formula & symmetry & case & theory & result \\
\hline
Y9C & P63/mcm & - & r2SCAN & largest atom-resolved magnetic moment 0.45 Bohr magnetons; J$_{s}$ 0.26 T; abs(P(E$_{F}$)) 57 % \\
C2O4N4S3 & C2/c & - & HSE06+D3 & net magnetization 0.00 μB/atom \\
tetragonal Sn$_{2}$ZnCa & P4/mmm & - & r2SCAN & calculated density 5.37 g cm⁻³; E$_{hull}$ (compound itself excluded from the hull) 97 meV atom⁻¹; cohesive energy (E$_{coh}$) 2.86 eV/atom; electronic density of states at the Fermi level N(E$_{F}$) 0.34 per eV per atom \\
monoclinic Sc$_{2}$Te$_{2}$S & C2/c & - & r2SCAN+rVV10 & calculated density 4.69 g cm⁻³; E$_{hull}$ (compound itself excluded from the hull) 16 meV atom⁻¹; cohesive energy (E$_{coh}$) 4.99 eV/atom \\
AlV2O4 & I-4m2 & - & HSE06 & computed direct band gap 1.16 eV; calculated density 4.58 g cm⁻³; E$_{hull}$ (compound itself excluded from the hull) -40 meV atom⁻¹ \\
monoclinic BiSb$_{2}$Se$_{5}$ & C2/m & - & r2SCAN+rVV10 & calculated density 6.24 g cm⁻³; E$_{hull}$ (compound itself excluded from the hull) 51 meV atom⁻¹; cohesive energy (E$_{coh}$) 2.97 eV/atom \\
cubic ZnPd$_{2}$Ni & Fm$\bar{3}$m & double counting: fixed, bands: r2scan, kelvin: 600 & r2SCAN+DMFT at 600 K with a fixed double counting, paramagnetic & paramagnetic DMFT band gap 0.0 eV; maximum single-axis long-lived local moment of the paramagnetic phase from DMFT 0.49 Bohr magnetons; max. local √⟨m_z²⟩ (DMFT) 0.98 Bohr magnetons \\
Y2Sc3Ni3 & P21/c & - & r2SCAN & net magnetization 0.00 μB/atom \\